Q: What does Stillinger-Weber (force field) give for CdZnTeSe [No. 160] (remark: doubtful: the cell and its end members may not have kept one structure)?
A: The energy relative to the composition-weighted average of CdZnTe2 and CdZnSe2 in their R3m forms is 66.49 meV/atom.

Q: What does PBE+D3(BJ) give for Cd2Zn2TeSe3 [No. 160] (remark: doubtful: it includes the strain energy of another functional's geometry)?
A: The energy relative to the composition-weighted average of CdZnTe2 and CdZnSe2 in their R3m forms is 31.21 meV/atom.

Task: estimate the DFT (LDA) result for Cd2Zn2Te3Se [No. 160] (remark: doubtful: the cell and its end members may not have kept one structure).
Answer: energy relative to the composition-weighted average of CdZnTe2 and CdZnSe2 in their R3m forms 33.41 meV/atom